an isolated pair of neutral Ga and Ru atoms (lowest electronic state found, spin-unrestricted) was studied in scalar-relativistic LDA (remark: unlike r2SCAN's), where its N↑ − N↓ at 0.45 Å separation equals 1.
Within scalar-relativistic CCSD(T), the Be + Pb system (two neutral atoms in free space) (lowest electronic state found, spin-unrestricted) (remark: unlike r2SCAN's) is found to have a N↑ − N↓ at 0.6 Å separation of 0.00.
the Li + V system (two neutral atoms in free space) (lowest electronic state found, spin-unrestricted) was studied in scalar-relativistic r²SCAN, where its N↑ − N↓ at 1.3 Å separation equals 6, its N↑ − N↓ at 1.4 Å separation equals 6, its N↑ − N↓ at 1.5 Å separation equals 6, its N↑ − N↓ at 1.6 Å separation equals 6, its N↑ − N↓ at 1.8 Å separation equals 4 and its N↑ − N↓ at 2 Å separation equals 4.
the B + K system (two neutral atoms in free space) (lowest electronic state found, spin-unrestricted) was studied in scalar-relativistic r²SCAN, where its N↑ − N↓ at 0.7 Å separation equals 2, its N↑ − N↓ at 0.8 Å separation equals 2, its N↑ − N↓ at 0.9 Å separation equals 2, its N↑ − N↓ at 1 Å separation equals 2, its N↑ − N↓ at 1.1 Å separation equals 2 and its N↑ − N↓ at 1.2 Å separation equals 2.
the Ge + Zr system (two neutral atoms in free space) (lowest electronic state found, spin-unrestricted) was studied in scalar-relativistic LDA (remark: unlike r2SCAN's), where its N↑ − N↓ at 1.5 Å separation equals 0.00 and its N↑ − N↓ at 1.6 Å separation equals 0.00.
the Co + Te system (two neutral atoms in free space) (lowest electronic state found, spin-unrestricted) was studied in scalar-relativistic r²SCAN, where its N↑ − N↓ at 1.4 Å separation equals 3, its N↑ − N↓ at 1.5 Å separation equals 3, its N↑ − N↓ at 1.6 Å separation equals 3, its N↑ − N↓ at 1.8 Å separation equals 3, its N↑ − N↓ at 2 Å separation equals 3 and its N↑ − N↓ at 2.2 Å separation equals 3.
Within scalar-relativistic CCSD(T), the Fe + Ru system (two neutral atoms in free space) (lowest electronic state found, spin-unrestricted) (remark: unlike r2SCAN's) is found to have a N↑ − N↓ at 1.5 Å separation of 0.00.
Within scalar-relativistic MP2, the V + Lu system (two neutral atoms in free space) (lowest electronic state found, spin-unrestricted) (remark: less sure, as one determinant describes the pair poorly; unlike r2SCAN's) is found to have a N↑ − N↓ at 1.8 Å separation of 0.00.
the Be + Kr system (two neutral atoms in free space) (lowest electronic state found, spin-unrestricted) was studied in scalar-relativistic r²SCAN, where its N↑ − N↓ at 0.35 Å separation equals 2, its N↑ − N↓ at 0.4 Å separation equals 2, its N↑ − N↓ at 0.45 Å separation equals 2, its N↑ − N↓ at 0.5 Å separation equals 2, its N↑ − N↓ at 0.6 Å separation equals 2 and its N↑ − N↓ at 0.7 Å separation equals 0.00.
an isolated pair of neutral Zn atoms (lowest electronic state found, spin-unrestricted) was studied in scalar-relativistic r²SCAN, where its N↑ − N↓ at 0.6 Å separation equals 2, its N↑ − N↓ at 0.7 Å separation equals 0.00, its N↑ − N↓ at 0.8 Å separation equals 2, its N↑ − N↓ at 0.9 Å separation equals 2, its N↑ − N↓ at 1.1 Å separation equals 2 and its N↑ − N↓ at 1.2 Å separation equals 2.
the Pd + Au system (two neutral atoms in free space) (lowest electronic state found, spin-unrestricted) was studied in scalar-relativistic LDA (remark: unlike r2SCAN's), where its N↑ − N↓ at 0.45 Å separation equals 3.
the Ti + La system (two neutral atoms in free space) (lowest electronic state found, spin-unrestricted) was studied in scalar-relativistic r²SCAN, where its N↑ − N↓ at 0.3 Å separation equals 1, its N↑ − N↓ at 0.35 Å separation equals 1, its N↑ − N↓ at 0.4 Å separation equals 1, its N↑ − N↓ at 0.5 Å separation equals 1, its N↑ − N↓ at 0.6 Å separation equals 1 and its N↑ − N↓ at 0.7 Å separation equals 1.
the V + Sr system (two neutral atoms in free space) (lowest electronic state found, spin-unrestricted) was studied in scalar-relativistic ωB97M-V (remark: unlike r2SCAN's), where its N↑ − N↓ at 1.6 Å separation equals 3.
Within scalar-relativistic Hartree-Fock, the Mo + Hg system (two neutral atoms in free space) (lowest electronic state found, spin-unrestricted) (remark: unlike r2SCAN's) is found to have a N↑ − N↓ at 0.7 Å separation of 4, a N↑ − N↓ at 0.8 Å separation of 4, a N↑ − N↓ at 1 Å separation of 4, a N↑ − N↓ at 1.1 Å separation of 4, a N↑ − N↓ at 1.2 Å separation of 4 and a N↑ − N↓ at 1.5 Å separation of 6.
the K + Ag system (two neutral atoms in free space) (lowest electronic state found, spin-unrestricted) was studied in scalar-relativistic r²SCAN, where its N↑ − N↓ at 1.4 Å separation equals 0.00, its N↑ − N↓ at 1.5 Å separation equals 0.00, its N↑ − N↓ at 1.6 Å separation equals 0.00, its N↑ − N↓ at 1.8 Å separation equals 0.00, its N↑ − N↓ at 2 Å separation equals 0.00 and its N↑ − N↓ at 2.2 Å separation equals 0.00.
the Na + Ca system (two neutral atoms in free space) (lowest electronic state found, spin-unrestricted) was studied in scalar-relativistic CCSD(T) (remark: unlike r2SCAN's), where its N↑ − N↓ at 0.45 Å separation equals 3 and its N↑ − N↓ at 0.7 Å separation equals 1.
an isolated pair of neutral Ti and Te atoms (lowest electronic state found, spin-unrestricted) was studied in scalar-relativistic PBE0 (remark: unlike r2SCAN's), where its N↑ − N↓ at 1.1 Å separation equals 2.
the Mg + Cd system (two neutral atoms in free space) (lowest electronic state found, spin-unrestricted) was studied in scalar-relativistic r²SCAN, where its N↑ − N↓ at 0.5 Å separation equals 0.00, its N↑ − N↓ at 0.6 Å separation equals 0.00, its N↑ − N↓ at 0.7 Å separation equals 0.00, its N↑ − N↓ at 0.8 Å separation equals 2, its N↑ − N↓ at 0.9 Å separation equals 4 and its N↑ − N↓ at 1.1 Å separation equals 2.
Within scalar-relativistic r²SCAN, the Y + Cs system (two neutral atoms in free space) (lowest electronic state found, spin-unrestricted) is found to have a N↑ − N↓ at 0.35 Å separation of 2, a N↑ − N↓ at 0.4 Å separation of 2, a N↑ − N↓ at 0.45 Å separation of 2, a N↑ − N↓ at 0.5 Å separation of 2, a N↑ − N↓ at 0.7 Å separation of 0.00 and a N↑ − N↓ at 0.8 Å separation of 0.00.
Within scalar-relativistic r²SCAN, the Zn + Nb system (two neutral atoms in free space) (lowest electronic state found, spin-unrestricted) is found to have a N↑ − N↓ at 0.3 Å separation of 3, a N↑ − N↓ at 0.35 Å separation of 3, a N↑ − N↓ at 0.4 Å separation of 3, a N↑ − N↓ at 0.45 Å separation of 1, a N↑ − N↓ at 0.5 Å separation of 1 and a N↑ − N↓ at 0.6 Å separation of 3.
an isolated pair of neutral Fe and Tc atoms (lowest electronic state found, spin-unrestricted) was studied in scalar-relativistic r²SCAN, where its N↑ − N↓ at 1.3 Å separation equals 3, its N↑ − N↓ at 1.4 Å separation equals 1, its N↑ − N↓ at 1.5 Å separation equals 1, its N↑ − N↓ at 1.6 Å separation equals 3 and its N↑ − N↓ at 2 Å separation equals 7.
Within scalar-relativistic CCSD(T), the Sr + Nb system (two neutral atoms in free space) (lowest electronic state found, spin-unrestricted) (remark: unlike r2SCAN's) is found to have a N↑ − N↓ at 1.8 Å separation of 1 and a N↑ − N↓ at 2 Å separation of 1.
Within scalar-relativistic r²SCAN, an isolated pair of neutral V and Pd atoms (lowest electronic state found, spin-unrestricted) is found to have a N↑ − N↓ at 1.2 Å separation of 3, a N↑ − N↓ at 1.3 Å separation of 3, a N↑ − N↓ at 1.4 Å separation of 3, a N↑ − N↓ at 1.5 Å separation of 3, a N↑ − N↓ at 1.6 Å separation of 3 and a N↑ − N↓ at 1.8 Å separation of 3.
Within scalar-relativistic MP2, the Y + Lu system (two neutral atoms in free space) (lowest electronic state found, spin-unrestricted) (remark: less sure, as one determinant describes the pair poorly; unlike r2SCAN's) is found to have a N↑ − N↓ at 2.6 Å separation of 2.
the Be + Sb system (two neutral atoms in free space) (lowest electronic state found, spin-unrestricted) was studied in scalar-relativistic LDA (remark: unlike r2SCAN's), where its N↑ − N↓ at 2.2 Å separation equals 1.
the Ga + Hg system (two neutral atoms in free space) (lowest electronic state found, spin-unrestricted) was studied in scalar-relativistic r²SCAN, where its N↑ − N↓ at 0.35 Å separation equals 3, its N↑ − N↓ at 0.4 Å separation equals 1, its N↑ − N↓ at 0.45 Å separation equals 1, its N↑ − N↓ at 0.5 Å separation equals 1, its N↑ − N↓ at 0.6 Å separation equals 1 and its N↑ − N↓ at 0.7 Å separation equals 1.
Within scalar-relativistic r²SCAN, an isolated pair of neutral Hf and Pb atoms (lowest electronic state found, spin-unrestricted) is found to have a N↑ − N↓ at 0.45 Å separation of 0.00, a N↑ − N↓ at 0.5 Å separation of 2, a N↑ − N↓ at 0.6 Å separation of 2, a N↑ − N↓ at 0.7 Å separation of 2, a N↑ − N↓ at 0.8 Å separation of 2 and a N↑ − N↓ at 0.9 Å separation of 2.
Within scalar-relativistic MP2, the He + V system (two neutral atoms in free space) (lowest electronic state found, spin-unrestricted) (remark: unlike r2SCAN's) is found to have a N↑ − N↓ at 0.2 Å separation of 1 and a N↑ − N↓ at 0.6 Å separation of 1.
Within scalar-relativistic Hartree-Fock, the N + Sc system (two neutral atoms in free space) (lowest electronic state found, spin-unrestricted) (remark: the basis may hold a barely bound electron too tightly; unlike r2SCAN's) is found to have a N↑ − N↓ at 0.5 Å separation of 2.
Within scalar-relativistic ωB97M-V, the Cr + Xe system (two neutral atoms in free space) (lowest electronic state found, spin-unrestricted) (remark: unlike r2SCAN's) is found to have a N↑ − N↓ at 2 Å separation of 4 and a N↑ − N↓ at 2.2 Å separation of 4.
Within scalar-relativistic r²SCAN, an isolated pair of neutral Be and Zr atoms (lowest electronic state found, spin-unrestricted) (remark: spin-contaminated, so the true ground state's may differ) is found to have a N↑ − N↓ at 0.2 Å separation of 0.00, a N↑ − N↓ at 1.8 Å separation of 4, a N↑ − N↓ at 2 Å separation of 4 and a N↑ − N↓ at 2.2 Å separation of 4.
Within scalar-relativistic MP2, the Ba + Au system (two neutral atoms in free space) (lowest electronic state found, spin-unrestricted) (remark: unlike r2SCAN's) is found to have a N↑ − N↓ at 0.45 Å separation of 1.